First-principles data

gaseous NbCl5(NH3)⁺, doublet, cation of: amminepentachloroniobium by ωB97X-D3(BJ) -> largest Cl–Nb–N bond angle 174 degrees
gaseous NbCl4(NHMe), name: tetrachloro(methylamido)niobium by ωB97X-D3(BJ) -> largest Cl–Nb–N bond angle 118 degrees